We ran r²SCAN+rVV10 on one rhenium atom on an unsupported, defect-free monolayer of 1T-SnS₂ (remark: not checked against measurements; a trap on the path costs more to leave) and found that its Eb for penetration through the sheet, from the landing site is 1.48 eV.